DFT results

r2SCAN+SOC run on Cu3Pt5 in R-3m finished: enthalpy of formation = -0.15 eV/atom
PBEsol run on Cu4Ge2S4Se3TeZn2 in P1 finished: enthalpy of formation = -0.37 eV/atom
MACE-MPA-0+D3(BJ) (machine-learned potential) run on Cl2CsK4O2Rb in P4/m finished: enthalpy of formation = -1.58 eV/atom
PBEsol run on Ge2MgO8Zn3 in R-3m finished: enthalpy of formation = -1.81 eV/atom
HSE06 run on Au5Cr3 in Cmmm (remark: not the ground state) finished: enthalpy of formation = -0.08 eV/atom
PBEsol run on BaRh2Sb in R-3m finished: enthalpy of formation = -0.51 eV/atom
MACE-MPA-0 (machine-learned potential) run on In5As3PSb in P1 finished: enthalpy of formation = -0.21 eV/atom
PBEsol run on La3Cu4Al2In2 in Fmm2 finished: enthalpy of formation = -0.31 eV/atom
r2SCAN+SOC run on Ga2Rh2Y in P4/nmm (remark: doubtful: it includes the strain energy of another functional's geometry) finished: enthalpy of formation = -0.88 eV/atom
MS2 run on Pb4SeTe3 in Cmmm (remark: doubtful: it includes the strain energy of another functional's geometry) finished: enthalpy of formation = -0.39 eV/atom
r2SCAN run on MoTa5W6 in Immm finished: enthalpy of formation = -0.10 eV/atom
r2SCAN run on Cd3SSe2 in P63mc finished: enthalpy of formation = -0.78 eV/atom
vdW-DF run on BaNi2Ge in R-3m (remark: doubtful: it includes the strain energy of another functional's geometry) finished: enthalpy of formation = -0.35 eV/atom
PET-OMat-S (machine-learned potential) run on Co2Pd5AuNi6 in C2 finished: enthalpy of formation = 0.04 eV/atom
optB88-vdW run on AgAsCs2 in Cmcm (remark: doubtful: it includes the strain energy of another functional's geometry) finished: enthalpy of formation = -0.47 eV/atom
r2SCAN run on BiGaSr in Pnma finished: enthalpy of formation = -0.67 eV/atom
r2SCAN+SOC run on Sc4SrZn5 in P4/mmm (remark: doubtful: it includes the strain energy of another functional's geometry) finished: enthalpy of formation = -0.34 eV/atom
PET-OMAD-S (machine-learned potential) run on Al3In2P3Sb2 in R3m finished: enthalpy of formation = -0.20 eV/atom
r2SCAN run on chalcopyrite AlAs2Ga finished: enthalpy of formation = -0.54 eV/atom
HSE06 run on Ge2PdPt in Pmn21 finished: enthalpy of formation = -0.59 eV/atom
PBEsol run on AgAl8Ir2Ni2Pt3 in Amm2 finished: enthalpy of formation = -0.74 eV/atom
LDA run on O5Sc2Sr2 in C2/m (remark: doubtful: it includes the strain energy of another functional's geometry) finished: enthalpy of formation = -3.49 eV/atom
mBEEF run on Ti5Cu2Ni in I4/mmm finished: enthalpy of formation = -0.07 eV/atom
optB86b-vdW run on Ag2BiInS4 in Pmn21 (remark: doubtful: it includes the strain energy of another functional's geometry) finished: enthalpy of formation = -0.35 eV/atom
PBEsol run on Sc2Se in Pnma finished: enthalpy of formation = -1.12 eV/atom
r2SCAN+D3(BJ) run on HfS2SeTe3Zr2 in Cm finished: enthalpy of formation = -1.39 eV/atom
SevenNet-l3i5 (machine-learned potential) run on Nb2Ni7 in C2/m finished: enthalpy of formation = -0.26 eV/atom
PET-MAD-S 1.6 (machine-learned potential) run on Au2Nb3Ta in Imma finished: enthalpy of formation = -0.13 eV/atom
SCAN+rVV10 run on BrI5In2K2 in P1 (remark: doubtful: it includes the strain energy of another functional's geometry) finished: enthalpy of formation = -1.22 eV/atom
LDA run on AsBaGe in P-6m2 finished: enthalpy of formation = -0.70 eV/atom
rSCAN run on AgAl2CuSTe3 in P1 (remark: doubtful: it includes the strain energy of another functional's geometry) finished: enthalpy of formation = -0.53 eV/atom
r2SCAN-L run on La3Y2 in R-3m (remark: doubtful: it includes the strain energy of another functional's geometry) finished: enthalpy of formation = 0.02 eV/atom